DFT results

interstitial H in amorphous In-Ga-Zn oxide (In:Ga:Zn = 1:3:6) (154-atom sample no. 2) was studied in HISS + transition-state theory with r2SCAN prefactors (remark: a learned potential made the glass; the activation energy is too high, to judge by measurements), where its log10 of the diffusivity's Arrhenius prefactor in cm²/s (charge +1, 100 to 400 °C) equals -0.5. an O vacancy in amorphous In-Zn oxide (In:Zn = 2:1) (168-atom sample no. 5) was studied in HSE06 + transition-state theory with r2SCAN prefactors (remark: a learned potential made the glass; not checked against measurements; corrected for the glass's own relaxation), where its log10 of the diffusivity's Arrhenius prefactor in cm²/s (charge +2, 100 to 400 °C) equals -0.4.